Simulation summary

- Hg2ZnTe3 in Imm2, (010) surface, 6.9 Å film: r2SCAN+rVV10 electron affinity 3.95 eV
- ScTaO4 in C2/m, (001) surface, 13.0 Å film: PBE electron affinity 3.13 eV
- platinum palladium selenide (PtPdSe₄) in P2₁/c, (010) slab, 5.9 Å film: PBEsol electron affinity 4.24 eV
- baddeleyite-type HfO₂(010) surface, 10.4 Å film: PBE electron affinity 1.89 eV; vs experiment: HfO2 (phase not stated): electron affinity 2.5 eV
- Li₄NH(001) surface in I4₁/a, 4.9 Å film: rSCAN electron affinity 1.37 eV
- indium gallium aluminum phosphide (InGaAlP₃) in Imm2, (010) slab, 7.9 Å film: HSE06@PBE electron affinity 3.89 eV
- ordered W₀.₅Mo₀.₅O₂ in Cm, two-dimensional crystal, 2 layers: PBE electron affinity 5.49 eV
- gallium aluminum phosphide (GaAl₂P₃) in Imm2, (010) slab, 17.4 Å film: WC electron affinity 4.49 eV
- ordered Sn₀.₅Si₀.₅O₂(100) surface in I4̄, 13.1 Å film: LDA electron affinity 6.23 eV
- Al3PAsSb in Cm, (010) surface, 4.1 Å film: PBEsol electron affinity 3.82 eV
- TeSe(100) surface in C2, 11.1 Å film: PBE electron affinity 5.00 eV
- Ca₂SrPBi, (110) thin film, about 9 Å thick (on the ordered crystal's own axes), with Sb for the outermost Bi: revPBE+D3(BJ) electron affinity 3.11 eV
- tin sulfide (SnS₂) in I4̄2d, (110) slab, 15.2 Å film: PBE electron affinity 5.15 eV; vs experiment: SnS2 (P-3m1): electron affinity 4.16 eV (single crystal, 300 K, slight surface contamination, possible band bending, XPS and IPES)
- Sn₂PtS₃Se₃ in Cm, two-dimensional crystal, 1 layer: r2SCAN (remark: doubtful) electron affinity 4.77 eV
- SnPtS4 in P2/m, sheet, 2 layers: PBE+D3(BJ) electron affinity 4.83 eV
- Si(110) surface, 7.7 Å film, hydrogen-capped: optB88-vdW electron affinity 3.66 eV
- ordered Ga₀.₅Al₀.₅N(110) surface in P4/mmm, 6.2 Å film: PBE electron affinity 3.76 eV
- ordered W₀.₂₅Mo₀.₇₅S₂ in Cm, two-dimensional crystal, 1 layer: r2SCAN+D3(BJ) electron affinity 4.26 eV
- magnesium aluminum hydride (MgAl₂H₈) in P3̄m1, two-dimensional crystal, 2 layers: PBEsol+D3(BJ) electron affinity 3.20 eV
- cubic K2SiF6 in Fm-3m, (110) surface, 11.4 Å film: r2SCAN electron affinity 0.80 eV
- SnSi2 in I-4m2, (100) surface, 6.1 Å film, hydrogen-capped: LDA electron affinity 3.80 eV
- vanadium manganese cobalt antimonide (V₂MnCoSb₂) in R3m, (112̄0) slab, 8.3 Å film: r2SCAN (remark: doubtful) electron affinity 4.25 eV
- InBP2 in R3m, (11-20) surface, 3.7 Å film: PBE electron affinity 4.19 eV
- 2H beta-GaSe, two-dimensional crystal, 2 layers: PBE+D3(BJ) electron affinity 3.93 eV; vs experiment: GaSe (phase not stated): electron affinity 3.35 eV